AlIrLiTa (F-43m, No. 216)
functional: r2SCAN
density: 11.75 g cm⁻³
energy above the convex hull of competing phases: -129 meV per atom
cohesion energy: 5.81 eV atom⁻¹

Hf3O8Sr2 (C2/m, No. 12)
functional: r2SCAN
density: 7.07 g cm⁻³
energy above the convex hull of competing phases: 69 meV per atom
cohesion energy: 7.11 eV atom⁻¹

titanium(IV) fluoride (I4/mmm, No. 139), non-spin-polarized
functional: r2SCAN+U+rVV10
density: 3.49 g cm⁻³
lab value: TiF4 (Pnma): density = 2.8 g/cm³ (298 K)

W2TeSe3 (P3m1)
functional: r2SCAN+rVV10
density: 9.29 g cm⁻³
energy above the convex hull of competing phases: 32 meV per atom
cohesion energy: 5.02 eV atom⁻¹

rock salt lead monotelluride
functional: r2SCAN+rVV10
density: 8.13 g cm⁻³
energy above the convex hull of competing phases: -282 meV per atom
cohesion energy: 3.29 eV atom⁻¹
lab value: density = 8.27 g/cm³ (halite type, X-ray density), cohesive energy = 465 kJ/mol (heats of formation)

ScSe2Tb (R-3m, No. 166)
functional: r2SCAN
density: 6.77 g cm⁻³
energy above the convex hull of competing phases: 27 meV per atom
density of states at the Fermi level: 0.50 per eV per atom

chromous fluoride (P21/c, No. 14)
functional: r2SCAN+U
density: 3.81 g cm⁻³
energy above the convex hull of competing phases: 14 meV per atom
lab value: density = 3.79 g/cm³ (298 K)

Ag6Cd3Sb4Se9S3 (R3)
functional: r2SCAN
density: 5.50 g cm⁻³
energy above the convex hull of competing phases: 30 meV per atom
cohesion energy: 2.82 eV atom⁻¹